hexagonal Rh$_3$Al [P6$_3$/mmc] was studied in PBEsol+DMFT, where its long-time d-shell moment in the paramagnet (maximum over sites) equals 0.066 Bohr magnetons, its largest instantaneous d-shell magnetic moment equals 1.239 Bohr magnetons and its ratio of the quasiparticle effective mass to the band mass equals 1.150.

Within PBEsol+DMFT, cubic TiMo$_2$Ru [F$\bar{4}$3m] (at 9 GPa) is found to have a long-time d-shell moment in the paramagnet (maximum over sites) of 0.058 Bohr magnetons, a largest instantaneous d-shell magnetic moment of 1.759 Bohr magnetons and a ratio of the quasiparticle effective mass to the band mass of 1.107.

tetragonal IrNi$_4$Zn$_5$ [P4/mmm] was studied in PBEsol+DMFT, where its long-time d-shell moment in the paramagnet (maximum over sites) equals 0.056 Bohr magnetons, its largest instantaneous d-shell magnetic moment equals 0.905 Bohr magnetons and its ratio of the quasiparticle effective mass to the band mass equals 1.208.

Within PBEsol+DMFT, BaLaMnO4 [I4mm] is found to have a long-time d-shell moment in the paramagnet (maximum over sites) of 3.865 Bohr magnetons and a largest instantaneous d-shell magnetic moment of 3.956 Bohr magnetons.

Within PBEsol+DMFT, cubic WMnRuAl [F$\bar{4}$3m] is found to have a long-time d-shell moment in the paramagnet (maximum over sites) of 0.142 Bohr magnetons, a largest instantaneous d-shell magnetic moment of 1.844 Bohr magnetons and a ratio of the quasiparticle effective mass to the band mass of 1.212.

Within PBEsol+DMFT, PtPdS4 [P21/c] is found to have a long-time d-shell moment in the paramagnet (maximum over sites) of 0.018 Bohr magnetons and a largest instantaneous d-shell magnetic moment of 0.823 Bohr magnetons.

orthorhombic NiSiGe [Pmn2$_1$] was studied in PBEsol+DMFT, where its long-time d-shell moment in the paramagnet (maximum over sites) equals 0.041 Bohr magnetons, its largest instantaneous d-shell magnetic moment equals 0.986 Bohr magnetons and its ratio of the quasiparticle effective mass to the band mass equals 1.080.

rhombohedral VInO$_3$ [R$\bar{3}$] was studied in PBEsol+DMFT, where its long-time d-shell moment in the paramagnet (maximum over sites) equals 1.946 Bohr magnetons and its largest instantaneous d-shell magnetic moment equals 2.141 Bohr magnetons.

Within PBEsol+DMFT, Ta2VSiC4 [P3m1] is found to have a long-time d-shell moment in the paramagnet (maximum over sites) of 0.258 Bohr magnetons, a largest instantaneous d-shell magnetic moment of 1.733 Bohr magnetons and a ratio of the quasiparticle effective mass to the band mass of 1.109.

cubic Rh$_3$Pt [Pm$\bar{3}$m] was studied in PBEsol+DMFT, where its long-time d-shell moment in the paramagnet (maximum over sites) equals 0.155 Bohr magnetons, its largest instantaneous d-shell magnetic moment equals 1.318 Bohr magnetons and its ratio of the quasiparticle effective mass to the band mass equals 1.205.

Within PBEsol+DMFT, hexagonal Nb$_5$CN$_4$ [P$\bar{6}$m2] is found to have a long-time d-shell moment in the paramagnet (maximum over sites) of 0.106 Bohr magnetons, a largest instantaneous d-shell magnetic moment of 1.624 Bohr magnetons and a ratio of the quasiparticle effective mass to the band mass of 1.081.

tetragonal Fe$_2$Al [I4/mcm] was studied in PBEsol+DMFT, where its long-time d-shell moment in the paramagnet (maximum over sites) equals 1.692 Bohr magnetons, its largest instantaneous d-shell magnetic moment equals 2.292 Bohr magnetons and its ratio of the quasiparticle effective mass to the band mass equals 3.734.

Within PBEsol+DMFT, trigonal TiMoS$_2$Te$_2$ [P3m1] is found to have a long-time d-shell moment in the paramagnet (maximum over sites) of 0.118 Bohr magnetons and a largest instantaneous d-shell magnetic moment of 1.778 Bohr magnetons.

Within PBEsol+DMFT, monoclinic CoAlSi [P2$_1$/m] (at 9 GPa) is found to have a long-time d-shell moment in the paramagnet (maximum over sites) of 0.092 Bohr magnetons, a largest instantaneous d-shell magnetic moment of 1.277 Bohr magnetons and a ratio of the quasiparticle effective mass to the band mass of 1.151.

cubic CoZn [Pm$\bar{3}$m] was studied in PBEsol+DMFT, where its long-time d-shell moment in the paramagnet (maximum over sites) equals 0.452 Bohr magnetons, its largest instantaneous d-shell magnetic moment equals 1.393 Bohr magnetons and its ratio of the quasiparticle effective mass to the band mass equals 1.855.

Within PBEsol+DMFT, CsCl-type RhIn (-1.6% (110) biaxial strain) is found to have a long-time d-shell moment in the paramagnet (maximum over sites) of 0.085 Bohr magnetons, a largest instantaneous d-shell magnetic moment of 1.138 Bohr magnetons and a ratio of the quasiparticle effective mass to the band mass of 1.137.